Calculated properties

According to r2SCAN+U+rVV10, CrF2I2 [#65] has an abs(C_Q) for I of 1107 MHz, a position of the highest-frequency peak in the iodine NQR spectrum of 294 MHz, a V_zz(F) of 8.44 ×10²¹ V/m² and an EFG asymmetry (F) of 0.94.
According to r²SCAN, MgZr(BO3)2 [R-3] has an abs(C_Q) for Zr of 24.8 MHz, a position of the highest-frequency peak in the zirconium NQR spectrum of 7.44 MHz, a V_zz(B) of 2.78 ×10²¹ V/m², an EFG asymmetry (B) of 0.00, an abs(C_Q) for B of 2.72 MHz and a position of the highest-frequency peak in the boron NQR spectrum of 1.36 MHz.
According to r2SCAN+rVV10, C14H8N2O2 [#14] has an abs(C_Q) for N of 3.92 MHz and a position of the highest-frequency peak in the nitrogen NQR spectrum of 2.95 MHz.
At the r2SCAN+rVV10 level, AgAs2Ba2Cu [#187] shows an abs(C_Q) for Cu of 49.8 MHz, a position of the highest-frequency peak in the copper NQR spectrum of 24.9 MHz, a V_zz(Ag) of 23.8 ×10²¹ V/m² and an EFG asymmetry (Ag) of 0.00.
At the r²SCAN level, Ca2MoN4Zn [#31] shows an abs(C_Q) for Zn of 4.23 MHz, a position of the highest-frequency peak in the zinc NQR spectrum of 1.12 MHz, a V_zz(Mo) of 7.79 ×10²¹ V/m², an EFG asymmetry (Mo) of 0.71, an abs(C_Q) for Mo of 4.14 MHz and a position of the highest-frequency peak in the molybdenum NQR spectrum of 1.15 MHz.
According to r2SCAN+rVV10, TiS2 [R-3m] has an abs(C_Q) for S of 2.47 MHz and a position of the highest-frequency peak in the sulfur NQR spectrum of 1.24 MHz.
At the r2SCAN+rVV10 level, BaTiSe3 [C2221] shows an abs(C_Q) for Ti of 16.2 MHz and a position of the highest-frequency peak in the titanium NQR spectrum of 3.41 MHz.
At the r²SCAN level, Mg2V2O7 [C2/c] shows an abs(C_Q) for V of 4.02 MHz and a position of the highest-frequency peak in the vanadium NQR spectrum of 0.838 MHz.